| crystal | case | theory | remark | result |
|---|---|---|---|---|
| Ga-Zn-O in the amorphous phase (Ga:Zn at. ratio 1:1) | O vacancy holding one H (charge 0; as H on metal; the missing O was bonded to 2 Ga and 1 Zn; nearest metals Ga at 1.8 Å, Ga at 1.8 Å, Ga at 3.5 Å, Zn at 3.6 Å and Zn at 3.6 Å) | HSE06 on r2SCAN geometries | not checked against measurements; a learned potential made the glass; this form is never the stable one in HSE06 | standard deviation of the full EPR spectrum due to In, Ga and H hyperfine splittings 175.3 mT; overall ESR hyperfine broadening from In, Ga and H nuclei (standard deviation σ, single dominant nucleus excluded) 7.1 mT; spin participation ratio (as a fraction of a cell of about 160 atoms) 0.022 |
| low-density a-InGaZnO4 (ρ = 5.24 g/cm³) | O vacancy with one H 3.9 Å away (charge 0; as H on metal; the missing O was bonded to 1 In, 2 Ga and 1 Zn; the metals nearest to the vacant site are In at 2.0 Å, Zn at 2.3 Å, Zn at 2.4 Å, In at 2.6 Å and Zn at 3.5 Å) | LAK on r2SCAN geometries | not checked against measurements; a learned potential made the glass; it may ionize in a larger cell; this form is never the stable one in HSE06 | standard deviation of the full EPR spectrum due to In, Ga and H hyperfine splittings 350.4 mT; overall ESR hyperfine broadening from In, Ga and H nuclei (standard deviation σ, single dominant nucleus excluded) 52.2 mT; spin participation ratio (as a fraction of a cell of about 170 atoms) 0.055 |
| In-Ga-Zn oxide (amorphous, 1:3:6 metal atomic ratio) | O vacancy holding one H (charge 0; as H on metal; the missing O was bonded to 2 Ga and 2 Zn; nearest metals Zn at 2.0 Å, Zn at 2.1 Å, Ga at 2.1 Å, Ga at 2.3 Å and Zn at 3.1 Å) | r2SCAN meta-GGA | not checked against measurements; a learned potential made the glass; this form is never the stable one in HSE06 | standard deviation of the full EPR spectrum due to In, Ga and H hyperfine splittings 54.0 mT; overall ESR hyperfine broadening from In, Ga and H nuclei (standard deviation σ, single dominant nucleus excluded) 11.4 mT; spin participation ratio (as a fraction of a cell of about 150 atoms) 0.051 |